Computed values

With rev-vdW-DF2//r2SCAN+rVV10, we obtain for Br-covered RuAl(110) at a coverage of 16.0 Br atoms/nm², starting from the clean surface (1.00 nm² cell) (remark: a rebuilt layer, which a real surface needn't reach; r2SCAN+rVV10 missed its lab check on level shifts; r2SCAN+rVV10's magnetism here may be an artefact) a surface work function of 6.78 eV and a work function change relative to the unmodified surface of 1.85 eV.